Task: estimate the HSE06 result for Ag2MgGeTe4 (space group I-42m).
Answer: calculated band gap 0.8 eV

Task: estimate the HSE06 result for NaCuHgHfO4 (space group P-1).
Answer: calculated band gap 2.5 eV

Task: estimate the r2SCAN result for Y3ScGa4O12 (space group Ia-3).
Answer: calculated band gap 4.4 eV

Task: estimate the HSE06 result for GdSc22AlTe12S24 (space group Pmm2).
Answer: calculated band gap 1.4 eV

As measured, WO3 (P21/c) has a band gap of 2.6 eV (n-type).
Task: estimate the r2SCAN result for tetragonal tungstic oxide (space group P4/ncc).
Answer: calculated band gap 1.5 eV

Task: estimate the r2SCAN result for Hf3Nb2VGe3 (space group P6_3/mcm) (spin-paired calculation).
Answer: calculated band gap 0.0 eV

Q: What does HSE06 give for lead disulfide (PbS2) (space group I4/mcm)?
A: The calculated band gap is 0.5 eV.

Q: What does HSE06 give for MgSi2B12 (space group Pnma)?
A: The calculated band gap is 2.6 eV.